Task: estimate the HSE06 hybrid DFT result for substitutional lanthanum on the zirconium site in baddeleyite (ZrO2) (charge 0, spin 1/2, about C1 symmetry, nucleus: Zr with 7 O at 2.03 to 2.33 Å, 3.93 Å from the atom with the most spin) (remark: a lower, rearranged state exists).
Answer: quadrupolar coupling constant of ⁹¹Zr 23.9 MHz, nuclear quadrupole coupling asymmetry η 0.77, N↑ − N↓ in the atom's Voronoi cell 0.005 electrons, local s-channel spin population (PAW-sphere projection) 0.001 electrons, p-projected spin magnetization within the atom's PAW sphere 0.002 electrons and d-orbital spin population in the atom's PAW sphere 0.001 electrons

Task: estimate the HSE06 hybrid DFT result for substitutional lanthanum on the zirconium site in ordered Hf0.5Zr0.5O2 (space group Pc) (polar orthorhombic phase, Hf and Zr in alternate (001) planes, charge +2, spin 3/2, about C1 symmetry, nucleus: Zr with 7 O at 2.01 to 2.26 Å, 2.2 Å from the atom with the most spin) (remark: a lower, rearranged state exists; the ground state is unsure; the defect's images may have set the spin's place).
Answer: quadrupolar coupling constant of ⁹¹Zr 31.8 MHz, nuclear quadrupole coupling asymmetry η 0.58, N↑ − N↓ in the atom's Voronoi cell -0.027 electrons, local s-channel spin population (PAW-sphere projection) -0.004 electrons, p-projected spin magnetization within the atom's PAW sphere -0.001 electrons and d-orbital spin population in the atom's PAW sphere -0.020 electrons